First-principles data

formula  space group  system  method  remark  result
GaP (F-43m) at 6.25% Sn occupancy of the Ga site (1.5×10²¹ Sn atoms per cm³)  -  without spin-orbit coupling, periodic arrangement of neutral dopant atoms, undoped bulk r2SCAN cell dimensions  TASK on r2SCAN geometries  the same calculation in HSE06 missed its lab check; the sampled k-points may miss some valleys  optical mass of the pristine host at the same free-electron density with compensating jellium 0.395 mₑ; bare plasma frequency ωp of the dopant-free host with equally many electrons in jellium 2.32 eV
reaction TiCl4* → TiCl3* + Cl* on Al-terminated γ-TiAl(110) precovered with 3.7 CH3CH(CH2)CH3 per nm²  -  surface cell area 1.37 nm²  harmonic transition-state theory on optB88-vdW//rev-vdW-DF2  the same calculation in rev-vdW-DF2 missed its lab check on clean surfaces' barriers; the layer rearranges into a higher form than its reference, and a lower one may exist; the barrier may be too high, as the path starts above the reactants' lowest state; the surface itself rearranges; may include a further rebuilding of the surface; may be too fast, as any rise to the separated fragments isn't counted  log10 of the rate constant of the forward reaction in s⁻¹ at 200 °C 10.3; log10 of the rate constant of the forward reaction in s⁻¹ at 300 °C 10.9; log10 of the rate constant of the forward reaction in s⁻¹ at 400 °C 11.3
Si0.5Ge0.5(100), with OH on each dimer's Si and H on its Ge, on alternate sides of the row  -  surface Si atom (bonded to Si and 2 Ge, and to O of the adsorbate; 1.5 Å below the adsorbate-free surface's top heavy atom) beside reacted AlMe2(OiPr) (turned into C5H14AlO2 (with OH from the slab, on Si)), coverage 0.82 per nm²  PBEsol ΔSCF on r2SCAN+rVV10 geometries  its lab check passed, but had no case like this; one random arrangement of the alloy; other products may be lower  Si 2p3/2 BE (vs. E_vac of the adsorbate-free surface, one-point calibration to experiment) 104.82 eV; Si 2p3/2 binding energy shift relative to the substrate peak 1.06 eV
loss of one H atom from adsorbed NH3 to the Rh(211) surface, leaving NH2* and H*, at a chlorine precoverage of 5.6 atoms per nm²  -  surface cell area 1.07 nm²  harmonic transition-state theory on RPBE//rev-vdW-DF2  the barrier may be too high, as the path starts above the reactants' lowest state; the layer rearranges into a higher form than its reference, and a lower one may exist  log10 of the rate constant of the forward reaction in s⁻¹ at 200 °C -4.5; log10 of the rate constant of the forward reaction in s⁻¹ at 300 °C -1.5; log10 of the rate constant of the forward reaction in s⁻¹ at 400 °C 0.7; log10 of the reverse reaction rate per site in s⁻¹ at unit coverages and 300 °C 5.0
reaction Si2H6* → 2 SiH3* on Si-terminated C54-TiSi2(111) precovered with 1.7 C6H6 per nm²  -  surface cell area 1.82 nm²  optB88-vdW//rev-vdW-DF2  the same calculation in rev-vdW-DF2 missed its lab check on clean surfaces' barriers; the saddle is mainly another motion than the bond's breaking; further bonds break past the saddle  Ea,rev (from separately adsorbed products) 0.58 eV; ETS − E(gas-phase reactant) -0.40 eV
amorphous multicomponent oxide with In, Ga and Zn cations in a mole ratio of 10:1:1  -  In atom (bonded to 6 O; 3.81 Å from the defect) at an O vacancy (charge +2; the missing O was bonded to 2 In and 2 Zn; nearest metals Zn at 2.2 Å, In at 2.3 Å, In at 2.5 Å, Zn at 2.5 Å and In at 3.4 Å)  DFT-r2SCAN  not checked against measurements; a learned potential made the glass; without the cell's charged background, about 0.2 eV higher per unit of positive charge; with the core hole its sign may differ  initial-state ΔBE(In 1s) vs. the In mean in the defect-free film -0.28 eV; defect-induced initial-state shift in the In 1s binding energy of the same atom 0.05 eV
H2O2-induced oxidation in water of the Si–Ge linkage in a Si(GeH3)(OH)2–GeH3 cluster representing SiGe  -  2 extra explicit H2O, [etchant] = 1 M, multistep oxidation pathway  LC-ωPBE-D3(BJ)/SMD//B3LYP-D4  this method missed its lab check  ΔGRC relative to isolated reactants (T = 25 °C) 18.7 kJ mol⁻¹; ΔG(separated reactants → TS1) for Si-O formation with 2 H transfers at 25 °C 105.7 kJ mol⁻¹; G(adduct intermediate) − G(separated reactants) at 25 °C 79.7 kJ mol⁻¹; Gibbs energy at 25 °C of the 2nd TS (forming bond Ge–O, breaking bonds Si–Ge and O–O, one hydrogen transfer) minus that of the separated reactants 103.7 kJ mol⁻¹; Gibbs energy ΔG of the post-reactive complex relative to the reactants at infinite separation (25 °C) -451.9 kJ mol⁻¹
monoclinic ZrO2  -  C–Sr complex (C(O)–Sr(Zr)), net charge -1, electron spin 1/2, host O site with 3 bonds to Zr averaging 2.09 Å, symmetry close to C1  DFT-HSE06  -  integrated spin density summed over all C sites 0.70 electrons; integrated spin density summed over all O sites 0.22 electrons; integrated spin density summed over all Sr sites 0.00 electrons; integrated spin density summed over all Zr sites 0.08 electrons
Ti-doped polar orthorhombic Hf0.5Zr0.5O2 (Pca2₁) with Ti on 12.5% of cation sites  -  (111)-oriented film at -2% biaxial strain, single Hf14Zr14Ti4O64 special quasirandom structure  DFT-r2SCAN  not checked against measurements  a-axis lattice parameter 5.203 Å; b lattice parameter 4.974 Å; lattice constant c 5.019 Å
diamond cubic Si  -  substitutional Ag dopant (Ag(Si)), charge +1, spin 1, about Cs symmetry, nucleus: Si with 4 Si at 2.34 to 2.38 Å, 6.09 Å from the atom with the most spin  PBEsol on HSE06 geometries  the ground state is unsure  net spin within the atom's Voronoi cell 0.020 electrons
amorphous In-Zn-O with In:Zn = 5:1  -  O atom (neighbours Zn at 1.91 Å (which has 4 O), In at 2.11 Å (6 O), In at 2.15 Å (6 O)), quenched sample #5, defects: none, rearranged to lower energy, broadening: 1 eV, energy calibration: measured ZnO peak  r2SCAN with a full core hole  such values missed their lab check; a learned potential made the glass  oxygen K-edge XAS onset (0.25 Mb cross-section threshold) 531.65 eV; center of mass of the O K-edge XAS spectrum between 528 and 548 eV 538.18 eV; O K-edge XAS peak position (1st of 3 peaks) 533.5 eV; position of the 2nd of 3 oxygen K-edge absorption peaks 537.5 eV; energy of the 3rd of 3 peaks in the O K-edge XAS spectrum 545.2 eV
amorphous multicomponent oxide with In, Ga and Zn cations in a mole ratio of 2:1:2  -  O atom (bonded to 1 In, 1 Ga and 1 Zn; to 2 In, 1 Ga and 1 Zn without the defect; 3.20 Å from the defect) at an O vacancy holding one H (charge -1; as H on metal; the missing O was bonded to 1 In, 1 Ga and 1 Zn; nearest metals Ga at 1.5 Å, Zn at 1.9 Å, In at 2.0 Å, Zn at 3.4 Å and Zn at 3.7 Å)  DFT-r2SCAN  such values missed their lab check; a learned potential made the glass; it may ionize in a larger cell; metals trap two of the electrons, and in HSE06 such forms are almost never as stable as charge +1  oxygen-17 quadrupolar coupling C_Q 2.75 MHz; asymmetry parameter η of the electric field gradient tensor 0.46
amorphous Ga-Zn-O with Ga:Zn = 1:2  -  hydroxyl's O at interstitial H (charge +1)  r2SCAN with a full core hole  such values missed their lab check; a learned potential made the glass; most sites include a lasting rearrangement of the glass  ⟨E_onset⟩ of the O K edge (mean of 3 sites coordinated to 2 Zn, σ_abs = 0.25 Mb, broadening 1 eV, aligned to exp. ZnO peak) 533.43 eV; ⟨E_onset⟩ of the O K edge (mean of 9 sites coordinated to 3 Zn, σ_abs = 0.25 Mb, broadening 1 eV, aligned to exp. ZnO peak) 533.76 eV; spectral center of mass of the oxygen K-edge XAS within 528–548 eV, after 1 eV broadening and alignment to the measured ZnO peak, mean over 27 sites 539.48 eV; centre of gravity of the oxygen K-edge X-ray absorption from 528 to 548 eV, with 1 eV broadening and the energy scale set by the measured ZnO peak, smallest of 27 site values 538.66 eV; highest O K-edge XAS centroid among 27 sites (528–548 eV window, 1 eV broadening, aligned to the experimental peak of ZnO) 540.01 eV; O K-edge centroid scatter (1σ, 27 sites) 0.29 eV
β-Si3N4  P63/m  interstitial Ir, charge +1, spin 1, about S6 symmetry, nucleus: N with 3 Si at 1.73 to 1.74 Å, 3.29 Å from the atom with the most spin, mean of 6 alike  r2SCAN on HSE06 geometries  in a test radical the isotropic part was over 25% off the all-electron value  isotropic hyperfine parameter A_iso of ¹⁴N -0.44 MHz; ¹⁴N anisotropic hyperfine constant b (A∥ = a + 2b) 0.09 MHz
one F atom replacing one O atom in a-InGaZnO4 at a reduced density of 4.75 g/cm³  -  in place of an O atom that had three In nearest neighbors at 2.11, 2.14 and 2.26 Å  HSE06 (relaxed in HSE06)  a learned potential made the glass; not checked against measurements; one site in one model  Fermi level, counted upwards from the conduction band minimum, at which the ion takes two electrons and parts into a neutral O vacancy and a distant ion (charge +1) 0.21 eV
Zr transport along the coincidence interface of Ir(111) with SiO2(0001) (α-quartz, O-terminated)  -  coincidence-site match of 13:4 surface cells, θ = 13.9°, SiO2 strain -0.4%, -0.4%  DFT-PBEsol  the same calculation in r2SCAN missed its lab check; an idealized interface  relative energy of substitutional Zr, referenced to the most stable Zr state there 0.00 eV; ΔE(Zr_Ir–V_Ir) vs. the lowest-energy Zr configuration there 0.14 eV
In vacancy near the heterointerface of In0.5Ga0.5As grown pseudomorphically on InP(001)  -  distance into InP from interface 1: 0.8 Å, first coordination shell of 2 As and 2 P  DFT-HSE06  one site in one model; shallow levels aren't counted; the defect moves or rebonds away from this site  stable charge from the valence band maximum to the conduction band minimum of In0.5Ga0.5As 1 e
uncovered (111) face of iridium  -  O atom (in C10H9Co2O4; bonded to C; O-C 1.17 Å; one of 2 alike) of reacted dicobalt hexacarbonyl tert-butylacetylene (split into C10H9Co2O4 (on Ir), 2 × CO (on Ir) and H (on Ir)), coverage 0.63 × 10¹⁴ cm⁻²  r2SCAN ΔSCF on r2SCAN+rVV10 geometries  not checked against measurements; other products may be lower  ΔEB(O 1s) + Φ(adsorbate-free surface), relative to gaseous Co2(CO)6(HC≡CtBu), O bonded to C -3.02 eV; initial-state part of the O 1s shift (relative to O bonded to C in gaseous CCTBA, after adding the adsorbate-free surface's work function) -0.48 eV; final-state (screening) part of the O 1s shift (relative to O bonded to C in gaseous CCTBA, after adding the adsorbate-free surface's work function) -2.54 eV
Cl-terminated Ge(001)-(2×1)  -  reaction SiH2(g) + Cl* → SiH2Cl* (insertion in a surface bond) at a surface Ge atom, 2.56 nm² surface cell  RPBE//r2SCAN+rVV10  not checked against measurements; a structure isn't fully relaxed; other bonds change too  energy of reaction, from isolated reactants to product -2.70 eV
α-cristobalite SiO2(101) with 4.9 single silanols per nm²  -  band of the symmetric Si-C stretch of CH3 bonded to Si (mixed with the symmetric Si-O stretch of O bonded to two Si; one mode per cell) at the reacting site before the step O-SiMe3* + SiH2(NEt2)2 → O-SiH2(NEt2)* + SiMe3(NEt2) (earlier: SiMe3(NMe2) binds at O-H and loses NMe2 as HNMe2), 1.6 nm² cell  r2SCAN+rVV10  not checked against measurements; less sure, as it couples to atoms that were held  IR intensity per cell with the field normal to the surface 6.4 km/mol
reaction AlH(Me-amd)* → Al(Me-amd)* + H* on Al-terminated NiAl(100)  -  Me-amd: N,N'-dimethylacetamidinate  RPBE//rev-vdW-DF2  -  Ea from the adsorbed reactant 0.88 eV
β-ZrF4(100) with one added ZrF4 unit  -  reaction Zr(THF)* + THF(g) → Zr(THF)2* at the added Zr atom (originally bonded to 6 F), 1.54 nm² surface cell  rev-vdW-DF2//r2SCAN+rVV10  not checked against measurements; a state may be metastable  ligand-uptake reaction energy -1.15 eV
theta-Al2O3  -  F–N complex (F(O)–N(O)), charge state +1, total spin 1/2, O sites with CN = 3 (avg. O–Al 1.83 Å) and CN = 3 (avg. 1.79 Å), point group ≈ C1  DFT-HSE06  -  integrated spin density summed over all Al sites 0.01 electrons; integrated spin density summed over all F sites 0.00 electrons; integrated spin density summed over all N sites 0.85 electrons; integrated spin density summed over all O sites 0.14 electrons
slab model of the tetragonal Hf0.5Zr0.5O2 (001) surface (P42/nmc, free-standing, 8 cation layers)  -  orientation given in the axes of a 3.6 × 3.6 × 5.2 Å cell, Hf planes alternating with Zr planes, 2 H2O per surface, in-plane cell area 26 Å²  r2SCAN+rVV10  not checked against measurements; it may have no barrier to the lower form; sensitive to the arrangement of H; only metastable  avg. O bond length (O CN = 3, higher-E_vac side) 2.12 Å; mean net atomic charge from Bader analysis for oxygen bonded to 3 cations at the surface with the higher vacuum energy level -1.33 e; avg. O bond length (O CN = 4, higher-E_vac side) 2.19 Å; mean net atomic charge from Bader analysis for oxygen bonded to 4 cations at the surface with the higher vacuum energy level -1.33 e; mean bond distance of OH bridging 2 cations on the side with the higher vacuum level 2.21 Å; mean q_Bader of OH bound to 2 cations (face with higher E_vac) -0.68 e